Formula & Case & Functional & Remark & C_Q(¹⁷O) [MHz] & η (EFG) \\
\hline
InGaZnO$_4$ with an amorphous structure & O atom (bonded to 3 Ga and 1 Zn at 1.91 to 2.06 Å), defect-free, melt-quenched sample 2 & r2SCAN & such values missed their lab check; a learned potential made the glass & -2.86 & 0.75 \\